At the ωB97M-V//r2SCAN+rVV10 level, the reaction Zr(CH3COO)2* + 2 F* → Zr vacancy + ZrF2(CH3COO)2(g) at a top Zr atom (originally bonded to 6 F; already out on the surface, 6.4 Å from its lattice site) on fluorinated (-111) surface of monoclinic ZrO<sub>2</sub> with 18.0 F atoms per nm² (after surface restructuring, in a cell of 1.33 nm²) (remark: not checked against measurements; the surface has many rebuilt forms, and lower ones may exist; the surface is metastable, as it has a lower form) shows a desorption energy of the etch product of 3.91 eV.

According to ωB97M-V//r2SCAN+rVV10, the reaction ZrI4* → ZrI4(g) at the added Zr atom (originally bonded to 6 F) on β-ZrF<sub>4</sub>(100) carrying one extra ZrF<sub>4</sub> formula unit (1.54 nm² supercell) (remark: not checked against measurements) has a desorption energy of the etch product of 1.26 eV.

At the r2SCAN+rVV10 level, the reaction AlI* + 2 F* → Al vacancy + AlF2I(g) at a top Al atom (originally bonded to 5 F) on α-AlF<sub>3</sub>(11-20) surface (1.39 nm² supercell) (remark: not checked against measurements) shows a desorption energy of the etch product of 4.24 eV.